Computed values

compound; space group; theory; energy spacing of the two uppermost valence bands [eV]
Rb₂YGaSi₄O₁₂; C2/c; r2SCAN; 0.00
K₃Ta₂AsSe₁₁; Cc; r2SCAN+rVV10; 0.00
Ca₃Ag₂Br₈; C2/m; r2SCAN+rVV10; 0.00
NaTlIn₂Br₄; P2/m; r2SCAN+rVV10; 1.89
TiFe₃Si₂; P3̄m1; r2SCAN; 0.15
KGaCr₂O₈; P3̄; r2SCAN; 0.00
LiLaPaN₃; Cmcm; r2SCAN; 0.00
NaLuPdO3; C2/m; r2SCAN; 0.27
FrGa(SeO₄)₂; C2/m; r2SCAN; 0.13
Ba₂ScSbO₆; Fm3̄m; r2SCAN; 0.00
C₈H₄F₃NO₃; Pnma; r2SCAN+rVV10; 0.00
Na₂NiTeO₆; P3̄1c; r2SCAN+U; 0.00
LiAgSn2Cl6; R3; r2SCAN+rVV10; 0.00
perovskite cadmium metastannate; -; r2SCAN; 0.00
CaAl₂Sb₂O₇; R32; r2SCAN; 0.69
hydrated lime-II; -; r2SCAN; 0.00
NaAsSe₃; P2₁; r2SCAN+rVV10; 0.00
AuOF; R3̄; r2SCAN; 0.00
barium zirconium selenide; Pm3̄m; r2SCAN+rVV10; 0.00
C₈H₁₁NO₃S₂; P1̄; r2SCAN+rVV10; 0.26
C₁₂H₂₂N₆O₁₀; P1̄; r2SCAN+rVV10; 0.00
RbNbV₂O₈; Pnma; r2SCAN; 0.00
Cs2BaCd2O4; C2/m; r2SCAN; 0.02
Rb2Na2ThS4; C2/m; r2SCAN+rVV10; 0.00